* tetragonal ordered In₂Sb₀.₅P₀.₅Bi (I4̄, tetragonal), +2% equibiaxial strain in (001): r²SCAN energy relative to the unstrained cell 4.835 meV/atom, mean in-plane stress, positive in tension 1.113 GPa
* Sr2CuZnO4 (P4/mmm), +2% biaxial strain in the (001) plane: r²SCAN density of states within about 0.2 eV of the Fermi level 0.092 states/eV per atom, energy relative to the unstrained cell 8.086 meV/atom, mean in-plane stress, positive in tension 3.923 GPa
* AgAlSiO4 (I-4): r²SCAN volume 13.4 Å³ per atom
* hexagonal Ti₄ZnInO₂ (P6̄m2, hexagonal), +1.2% equibiaxial strain in (101̄0): PBEsol volume 13.5 Å³ per atom